First-principles data

Cd3ZnTe4 in P-43m / r2SCAN+rVV10 / highest mode slope 7.8 cm-1/GPa / highest mode Gruneisen parameter 2.10 / least Gruneisen parameter of modes from 50 cm-1 1.3 / bulk modulus 45 GPa
CdI6In4 in P4/mnc / r2SCAN+rVV10 and r2SCAN / electron Frohlich coupling 2.03 / electron polaron binding 26 meV / electron polaron mass 0.45 m_e / hole Frohlich coupling 3.15 / hole polaron binding 40 meV / mean longitudinal polar phonon 12 meV